Calculated properties

ZnSr$_2$SbP (P2$_1$/m), O$_\text{Sb}$ by r2SCAN+rVV10 with HSE06 band edges → transition level ε(+/-) measured from the VBM 0.30 eV, transition level ε(+/-) measured down from the CBM 0.69 eV
K$_3$NpO$_4$(OH)$_2$·2H$_2$O (010) surface (P2$_1$/c), terminated by H over KO, from the bulk band edges by HSE06 → E$_{vac}$ − E$_{VBM}$ 6.0 eV
CrPS$_4$ (001) surface (C2/m), terminated by 2 S over S by r2SCAN+rVV10 → magnetization integrated within the sphere around each topmost Cr atom 2.72 Bohr magnetons
Si2N2O (Cmc21), B on Si's site next to C on N's site by HSE06 (remark: B_Si–C_N(+2) has rearranged away from the named sites; the host may rearrange around B_Si–C_N(+2); B_Si–C_N can rearrange into a lower defect) → pair binding energy for (B$_\text{Si}$–C$_\text{N}$)$^{••}$ from B$_\text{Si}^{•}$ + C$_\text{N}^{•}$ (energy released on pairing) 2.38 eV
Ag$_2$LiPS$_4$ (I$\bar{4}$2m), Ni$_\text{Li}$ by HSE06 → transition level ε(+/0) measured from the VBM 0.62 eV, transition level ε(+/0) measured down from the CBM 2.15 eV
C$_{20}$H$_{14}$O$_2$ (P$\bar{1}$), V$_\text{O}$ by r2SCAN+rVV10 with HSE06 band edges → zero-phonon energy for electron capture at a centre of charge +1 2.39 eV, Franck–Condon relaxation energy on electron trapping by the +1 charge state 0.15 eV, avg. phonon energy (e⁻ capture at q = +1) 86 meV, classical nonradiative multiphonon (NMP) barrier for electron capture in charge state +1 8.04 eV, peak emission energy E$_{em}$ for electron capture at charge +1 (if radiative) 2.23 eV, free-to-bound emission linewidth at 300 K (electron capture in charge state +1) 0.28 eV
Hg$_2$CuBS$_4$ (I$\bar{4}$), Li$_\text{Hg}$, 2c site at fractional coordinates (0, 0.5, 0.25), growth optimized for forming this defect by r2SCAN with HSE06 band edges → E$_{form}$ at the VBM (q = 0) 0.63 eV, E$_{form}$ at the VBM (q = -1) 0.66 eV
WCaON$_2$ (110) surface (Pmc2$_1$), terminated by O over N, from the bulk band edges by r²SCAN → E$_{vac}$ − E$_{VBM}$ 5.9 eV
B2AsP (I-42d), (110) surface, ending in B2AsP over B2AsP, from the bulk band edges by r²SCAN → E$_{vac}$ − E$_{VBM}$ 5.5 eV
MoMgN$_2$ (10$\bar{1}$1) surface (P6$_3$/mmc), terminated by a half-occupied layer of Mg over Mo, from the bulk band edges by r²SCAN → CBM depth below vacuum 2.6 eV
SnHfSi$_2$O$_7$ (C2), Si$_\text{Hf}$ by r2SCAN with HSE06 band edges (remark: further charges may be stable) → zero-phonon energy for electron capture at a centre of charge +1 2.65 eV, Franck–Condon relaxation energy on electron trapping by the +1 charge state 1.30 eV, avg. phonon energy (e⁻ capture at q = +1) 63 meV, classical nonradiative multiphonon (NMP) barrier for electron capture in charge state +1 0.35 eV, peak emission energy E$_{em}$ for electron capture at charge +1 (if radiative) 1.35 eV, free-to-bound emission linewidth at 300 K (electron capture in charge state +1) 0.74 eV
Nb$_5$Si$_3$B (10$\bar{1}$1) surface (P6$_3$/mcm), terminated by a half-occupied layer of Nb$_2$B over NbSi by r²SCAN → direction-averaged surface stress (tensile positive) 1.9 N/m
Al$_2$Ti$_5$C$_3$ MAX phase, dilute limit of Co doping by r²SCAN (remark: it replaces Al; with a chemical potential of -0.78 eV for the replaced atom) → solution energy E$_{sol}$ (elemental solute reference) 1.10 eV
3C-SiC, V$_\text{C}$, in the growth environment that most promotes this defect by r2SCAN with HSE06 band edges → E$_{form}$ at the VBM (q = +2) 0.59 eV
CrFeY$_2$O$_6$ (10$\bar{1}$) surface (P2$_1$/c), terminated by O over 2 O and Y by r2SCAN+U → outward relaxation of surface O atoms relative to the slab center -1.41 angstrom
natisite-type TiNa$_2$GeO$_5$ (100) surface, terminated by a half-occupied layer of Na over O, from the bulk band edges by r²SCAN → E$_{vac}$ − E$_{VBM}$ 6.0 eV